{"compound": "Ba2Sr2Bi2S", "space_group": "I4/mmm", "method": "r2SCAN", "hole effective mass (harmonic mean over directions) [m₀]": 0.517}
{"compound": "Ta3VSe10", "space_group": "Pm", "method": "r²SCAN+D3(BJ)", "hole effective mass (harmonic mean over directions) [m₀]": 0.791, "formation energy referenced to the Pmmn phases of V2Se5 and Ta2Se5 [meV per atom]": 4.195}
{"compound": "Ge4Zn2O4Br3Cl", "space_group": "P1", "method": "r²SCAN+rVV10", "remark": "doubtful", "hole effective mass (harmonic mean over directions) [m₀]": 1.150}
{"compound": "La2Ti2O7", "space_group": "C2/m", "method": "vdW-DF-cx", "remark": "doubtful", "hole effective mass (harmonic mean over directions) [m₀]": 1.557}
{"compound": "Ag2HgSiOTe2Se", "space_group": "Cm", "method": "r2SCAN", "hole effective mass (harmonic mean over directions) [m₀]": 0.421, "formation energy referenced to the Cm phases of Ag2HgSiOTe3 and Ag2HgSiOSe3 [meV per atom]": 0.109}
{"compound": "AgBC4P4", "space_group": "P-43m", "method": "PBEsol+D3(BJ)", "remark": "doubtful", "hole effective mass (harmonic mean over directions) [m₀]": 2.395}
{"compound": "Ag3AuIn4O8", "space_group": "R-3m", "method": "LDA", "remark": "doubtful", "hole effective mass (harmonic mean over directions) [m₀]": 0.794}
{"compound": "RbKPtTe2", "space_group": "Imm2", "method": "mBJ", "remark": "doubtful", "hole effective mass (harmonic mean over directions) [m₀]": 2.062}
{"compound": "Al4Te4BrClI2", "space_group": "P1", "method": "r²SCAN+D3(BJ)", "hole effective mass (harmonic mean over directions) [m₀]": 0.660, "formation energy referenced to the Cm phases of Al2Te2ClI and Al2Te2BrI [meV per atom]": 0.344}
{"compound": "gamma-tin(IV) nitride", "method": "SOGGA", "remark": "doubtful", "hole effective mass (harmonic mean over directions) [m₀]": 0.801}
{"compound": "PoHgSe2", "space_group": "C2/m", "system": "sheet, 4 layers", "method": "r²SCAN+D3(BJ)", "hole effective mass (harmonic mean over directions) [m₀]": 0.644}
{"compound": "Zr2Ni2GaSb", "space_group": "I-42d", "method": "PBEsol", "remark": "doubtful", "hole effective mass (harmonic mean over directions) [m₀]": 0.730}
{"compound": "SrSnSeS", "space_group": "Cm", "method": "r²SCAN-L", "hole effective mass (harmonic mean over directions) [m₀]": 0.170}
{"compound": "Hf5S6Se4", "space_group": "C2/m", "system": "2D sheet, 1 layer", "method": "r²SCAN+D3(BJ)", "hole effective mass (harmonic mean over directions) [m₀]": 0.233}
{"compound": "AlGaSbAs", "space_group": "Cmmm", "method": "mBJ", "hole effective mass (harmonic mean over directions) [m₀]": 0.249}
{"compound": "In5Ga3Te4Se4", "space_group": "Cm", "system": "2D sheet, 1 layer", "method": "rVV10", "hole effective mass (harmonic mean over directions) [m₀]": 0.852}
{"compound": "chalcopyrite copper aluminium diselenide", "method": "r2SCAN", "hole effective mass (harmonic mean over directions) [m₀]": 0.489, "G_Hill [GPa]": 31.48, "Young's modulus (Voigt–Reuss–Hill average) [GPa]": 82.42, "elastic stiffness constant C11 [GPa]": 97.18, "elastic stiffness constant C12 [GPa]": 56.77, "elastic stiffness constant C13 [GPa]": 59.87}
{"compound": "MnCr2O8", "space_group": "P-3", "method": "r²SCAN+rVV10", "remark": "doubtful", "hole effective mass (harmonic mean over directions) [m₀]": 3.991}
{"compound": "Sr8N4O", "space_group": "F-43m", "method": "mBEEF", "hole effective mass (harmonic mean over directions) [m₀]": 0.836}
{"compound": "SbAsP6", "space_group": "R3", "method": "LDA", "hole effective mass (harmonic mean over directions) [m₀]": 0.354, "G_Hill [GPa]": 18.27, "Young's modulus (Voigt–Reuss–Hill average) [GPa]": 48.24, "elastic stiffness constant C11 [GPa]": 77.93, "elastic stiffness constant C12 [GPa]": 39.90, "elastic stiffness constant C13 [GPa]": 33.68}
{"compound": "Hf3PtS8", "space_group": "P2/m", "method": "LDA", "hole effective mass (harmonic mean over directions) [m₀]": 0.612}
{"compound": "BeZn4S3Te2", "space_group": "R3m", "method": "PBEsol", "hole effective mass (harmonic mean over directions) [m₀]": 0.271, "G_Hill [GPa]": 29.52, "Young's modulus (Voigt–Reuss–Hill average) [GPa]": 76.91, "elastic stiffness constant C11 [GPa]": 105.3, "elastic stiffness constant C12 [GPa]": 44.83}
{"compound": "Ca3SnSe4", "space_group": "Pm-3m", "method": "PBEsol", "remark": "doubtful: the gap is so narrow that the bands may be inverted", "hole effective mass (harmonic mean over directions) [m₀]": 0.024}
{"compound": "SrCaSe3S", "space_group": "Aem2", "method": "mBEEF", "hole effective mass (harmonic mean over directions) [m₀]": 0.503, "formation energy referenced to the P4/nbm phases of SrCaSe4 and SrCaS4 [meV per atom]": 11.09}